First-principles data

hydroxylated monoclinic HfO2(-111), with 2.3 terminal OH and 2.3 bridging OH per nm², O atom (in GaHO; bonded to H and Ga, and to Hf of the surface) of the adsorbed product of the step O-H* + O-Ga(OH)2* → (O)2Ga(OH)* + H2O (earlier: GaMe3 binds at O-H and loses Me as CH4, then H2O replaces the grafted group's Me with OH, releasing CH4 (twice)), coverage 0.76 per nm²
functional: r2SCAN on r2SCAN+rVV10 geometries
remark: the product may have lower forms
O Bader charge (ground state): -1.28 e
final-state Bader charge of O, including the core-hole charge: -0.97 e
ΔN_Bader of the adsorbate (core-hole state minus ground state, overestimates charge transfer): 0.36

acid dissociation [Ru(SO4)(H2O)5] ⇌ [Ru(SO4)(OH)(H2O)4]⁻ + H⁺ in water, ligand, in any protonation state: sulfate
functional: r2SCAN-D4/SMD//B3LYP-D4 with 12 explicit outer waters
remark: the same calculation in ωB97M-V/SMD missed its lab check; the method's mean absolute error on like measurements is 2.6 log units
acidity constant pK_a at 25 °C: 6.3

phosphorus adatom on molybdenum (100)
functional: GGA-PBEsol
nearest Mo neighbor distance in the transition-state geometry of the most favorable hop: 2.32 Å
saddle-point height over the outermost atom of the clean surface, lowest-energy hopping path: 0.82 Å
q_Bader at the saddle point of the easiest hop: -0.79 e
adatom local spin magnetic moment, magnitude, by Hirshfeld analysis at the saddle of the minimum-barrier hop: 0.00 Bohr magnetons

otherwise H-terminated Ge(110), reaction PCl3(g) → PCl2* + Cl* (dissociative adsorption) at two bonded surface atoms (bare Ge and bare Ge), A = 1.36 nm² per surface cell
functional: HSE06-D3(BJ)//r2SCAN+rVV10 with a ωB97M-V cluster correction
remark: not checked against measurements
adsorption energy prior to reaction, negative for binding: -0.59 eV
overall reaction energy, from the separated reactants to the product: -2.44 eV

amorphous Al2O3 surface with OH at an areal density of 7.2 nm⁻², surface O atom (bonded to H and Al, and to Ta of the adsorbate; level with the adsorbate-free surface's top heavy atom) beside intact adsorbed Ta(NtBu)(NEt2)3, areal coverage of 0.45 per square nanometer
functional: r2SCAN ΔSCF on r2SCAN+rVV10 geometries
remark: its lab check passed, but had no case like this; one small patch, and a learned potential made the glass; the surface is metastable, as it has a lower form; at best metastable, as a reacted form is lower
O 1s BE (vs. E_vac of the adsorbate-free surface, one-point calibration to experiment): 536.65 eV
EB(O 1s) − EB(substrate O 1s): 0.62 eV
initial-state contribution to the O 1s core-level shift relative to the substrate peak: 0.30 eV
O 1s final-state shift vs. the substrate line: 0.32 eV

MgO (Fm-3m), Ti on Mg's site next to a vacancy of O, charge -1, spin 3/2, about C4v symmetry, nucleus: O with 6 Mg at 2.09 to 2.13 Å, 4.5 Å from the atom with the most spin, mean of 4 alike
functional: DD-PBE0 on HSE06 geometries
isotropic ¹⁷O hyperfine constant A_iso: 1.88 MHz
A_dip(¹⁷O) (A∥ = A_iso + 2A_dip): 0.15 MHz
¹⁷O quadrupole coupling constant: 0.05 MHz
atomic spin population (Voronoi partitioning): -0.003 electrons

pristine anatase TiO2(101), surface Ti atom (bonded to 5 O, and to Cl of the adsorbate; 0.8 Å below the adsorbate-free surface's top heavy atom) beside intact adsorbed Si2Cl6, areal coverage of 0.86 per square nanometer
functional: r2SCAN ΔSCF on r2SCAN+rVV10 geometries
remark: its lab check passed, but had no case like this; its calibration, in a metal, may not carry over; at best metastable, as a reacted form is lower; less sure for a transition metal in a compound
Ti 2p3/2 BE (vs. E_vac of the adsorbate-free surface, one-point calibration to experiment): 463.27 eV

amorphous In-Zn-O with In:Zn = 1:3, Zn atom (bonded to 4 O at 1.90 to 1.98 Å), defect-free, melt-quenched sample 7
functional: r2SCAN with semicore states
remark: such values missed their lab check; a learned potential made the glass
⁶⁷Zn quadrupolar coupling constant C_Q: -14.7 MHz

monoclinic ordered Ga0.125Al0.875N (#8), Al-site Ag, alloy with ordered site occupancy, 2a crystallographic site with 4 adjacent nitrogen atoms, 1.90 Å away on average
functional: r²SCAN
Ag–N nearest-neighbour bond length for charge +1: 2.13 Å
off-center distance of the Ag dopant, charge state +1: 0.01 Å
Ag–N nearest-neighbour bond length for charge 0: 2.14 Å
off-center distance of the Ag dopant, charge state 0: 0.02 Å
Ag–N nearest-neighbour bond length for charge -1: 2.16 Å
off-center distance of the Ag dopant, charge state -1: 0.03 Å

In-Ga-Zn oxide (amorphous, 1:4:1 metal atomic ratio), O atom (bonded to 2 Ga; to 3 Ga without the defect; 3.18 Å from the defect) at an O vacancy (charge 0; the missing O was bonded to 2 Ga; nearest metals Ga at 1.7 Å, Ga at 1.7 Å, Zn at 2.7 Å, Ga at 2.9 Å and Zn at 3.1 Å)
functional: r²SCAN
remark: not checked against measurements; a learned potential made the glass; with the core hole its sign may differ
initial-state O 1s binding energy relative to the average for oxygen in the defect-free film: 0.21 eV
initial-state ΔBE(O 1s) vs. the same atom without the defect: -0.12 eV

polar orthorhombic (Pca21) HfO2 with uncompensated vacancies on 3.12% of the O sites, (001) film at +2% biaxial strain, Hf32O62 cell, lowest unconstrained path found for polarization reversal in 32 formula units
functional: r²SCAN
remark: not checked against measurements; the path passes a structure below both polar states; the saddle is unconfirmed; its saddle is one of uniform reversal; a path that begins at a vacancy wasn't tried
barrier height for polarization switching: 26.8 meV per formula unit

Ga2O3 with an amorphous structure, Ga atom (with a share of the trapped electrons; neighbours O at 1.94, 1.94, 1.96 and 2.10 Å; nearest metal Ga at 2.40 Å; 1.88 Å from the defect) at an O vacancy holding one H (charge -1; as H on metal; the missing O was bonded to 3 Ga; nearest metals Ga at 1.6 Å, Ga at 1.9 Å, Ga at 2.1 Å, Ga at 3.2 Å and Ga at 3.4 Å)
functional: r²SCAN
remark: such values missed their lab check; a learned potential made the glass; metals trap two of the electrons
⁷¹Ga quadrupolar coupling constant C_Q: 26.0 MHz
asymmetry parameter η of the electric field gradient tensor: 0.31

m-O2Zr, Zr-site Ga adjacent to O-site Cl, charge -1, spin 1/2, on the O site with 3 Zr at a mean 2.09 Å, about C1 symmetry, nucleus: Zr with 7 O at 2.05 to 2.30 Å, 3.29 Å from the atom with the most spin
functional: PBEsol on HSE06 geometries
remark: hardly checked against measurements for such a metal; this charge is never the stable one; the orbital term is left out, and may be large; the isotropic part lacks core polarization
⁹¹Zr anisotropic hyperfine coupling constant b (A∥ = a + 2b): -1.48 MHz

H/Si(110) at a coverage of one H on every top-layer Si atom, etch step (*Si)(*SiH)2Si• + ClF3(g) → (*Si)(*SiH)2SiF + ClF2(g) (the dangling bond taking F from ClF3), simulation cell of 1.25 nm²
functional: rev-vdW-DF2//r2SCAN+rVV10
remark: not checked against measurements; a structure isn't fully relaxed; other bonds change too
energy of reaction for infinitely separated reactants and products: -3.60 eV
desorption energy of the gas-phase product: 2.28 eV

t-ZrO2 (101) slab in vacuum (P42/nmc, 6 cation layers), indexed on a 3.6 × 3.6 × 5.2 Å cell, with 2 H2O taken up on each face, doped with 1 Ti for Zr per 45 Å² cell, dopants in the second cation layer
functional: PBEsol on r2SCAN+rVV10 geometries
remark: not checked against measurements
solution energy relative to rutile TiO2 and monoclinic ZrO2: -0.073 eV per Ti

hydroxylated wurtzite ZnO(0001) surface with 5.6 OH per nm² in bridge sites, surface Zn atom (bonded to 3 O, and to N of the adsorbate; 1.3 Å below the adsorbate-free surface's top heavy atom; one of 3 alike) beside the adsorbed product of the step OH* + N2H4 → NHNH2* + H2O, areal coverage of 0.92 per square nanometer
functional: r2SCAN on r2SCAN+rVV10 geometries
remark: the slab has an unscreened polarization field; the product may have lower forms
Zn Bader charge (ground state): 1.24 e
final-state Bader charge of Zn, including the core-hole charge: 1.83 e
spread of the Zn 2p3/2 initial-state shifts across like atoms (highest minus lowest): 0.24 eV

SiO2(101) (α-cristobalite, 4.9 single silanols/nm²), band of the Si-O stretch of OH bonded to Si (mixed with the motion of the slab's own bonds; the higher in wavenumber of 2 such; 2 modes per cell) at the reacting site before the step O-HfCl3* + HCOOH → O-HfCl2(O2CH)* + HCl (earlier: HfCl4 binds at O-H and loses Cl as HCl), in-plane cell area of 1.6 nm²
functional: r2SCAN+rVV10
remark: such values missed their lab check in r2SCAN+rVV10
intensity-weighted mean harmonic frequency: 983 cm^-1
ν̃_harm with H replaced by ²H: 959 cm^-1

β-Si3N4(0001) (NH2: 6.0 nm⁻², NH: 6.0 nm⁻²), etch step (*N)2(*NH)SnF + HCl(g) → (*N)2SnClF···*NH2 (HCl adding across the Sn-N back bond (to *NH); Sn in place of the reacting Si atom), simulation cell of 1.50 nm²
functional: r2SCAN+rVV10
shift in the out-of-plane dipole per cell relative to the pre-step surface (positive toward vacuum, after reaction and loss of any volatile product): -0.32 e Å

cleavage of the Si–Si bond in the Si cluster model Si(OH)3-Si(SiH3)3 by HF in water, 3 extra explicit H2O, [etchant] = 1 M, associative pathway
functional: ωB97M-V/SMD//B3LYP-D4
remark: this method missed its lab check
ΔE_elec of the product complex vs. separated reactants: -155.9 kJ mol⁻¹

In-Ga-Zn oxide (amorphous, 3:1:1 metal atomic ratio), O atom (neighbours Ga at 1.87 Å (which has 4 O), In at 2.19 Å (5 O), In at 2.26 Å (3 O), In at 2.29 Å (6 O); 2.47 Å from the defect) at an O vacancy with one H 2.7 Å away (charge -1; as H on metal; the missing O was bonded to 2 In and 1 Ga; the metals nearest to the vacant site are In at 1.5 Å, Ga at 1.7 Å, In at 2.9 Å, Zn at 3.2 Å and In at 3.3 Å)
functional: LAK ΔSCF on r2SCAN geometries
remark: not checked against measurements; a learned potential made the glass; metals trap two of the electrons, and in HSE06 such forms are almost never as stable as charge +1; includes a lasting rearrangement of the glass; without the cell's charged background, about 0.2 eV higher per unit of positive charge
O 1s XPS binding energy shift vs. the mean over O atoms in the defect-free film: 0.58 eV

wurtzite AlN, Al vacancy adjacent to N-site S, spin-1/2 center with charge -1 and roughly C1 symmetry
functional: PBEsol on HSE06 geometries
net spin magnetization summed over all Al sites: 0.03 electrons
net spin magnetization summed over all N sites: 0.92 electrons
net spin magnetization summed over all S sites: 0.05 electrons

the reaction cyclo[CCCHCHCH]* → CCHCHCHC* on Al/Cu-terminated θ-CuAl2(101)
functional: r2SCAN+rVV10//rev-vdW-DF2
remark: the same calculation in rev-vdW-DF2 missed its lab check
barrier height from the adsorbed reactant to the transition state: 1.54 eV

antipolar orthorhombic Hf0.5Zr0.5O2 (space group Pbca) with an anion-site C fraction of 1.56% and a compensating O-site vacancy fraction of 1.56%, σ = 0, single SQS configuration, Hf16Zr16CO62
functional: r2SCAN+rVV10
remark: not checked against measurements
total energy difference with respect to the polar Pca2_1 polymorph: -11.7 meV per formula unit

In-Ga-Zn oxide (amorphous, 2:3:1 metal atomic ratio), Ga atom (bonded to 5 O; 3.78 Å from the defect) at an O vacancy (charge 0; the missing O was bonded to 1 In and 2 Ga; nearest metals Ga at 1.6 Å, Ga at 1.6 Å, In at 2.3 Å, Ga at 3.5 Å and Ga at 3.8 Å)
functional: HSE06 on r2SCAN geometries
remark: such values missed their lab check; a learned potential made the glass
⁷¹Ga quadrupolar coupling constant C_Q: 18.1 MHz